Simulation summary

We ran PET-OMat-S+D3(BJ) (machine-learned potential) on Zn2Si2Bi3Sb in P1 and found that its mean atomic volume is 29.7 Å³/atom.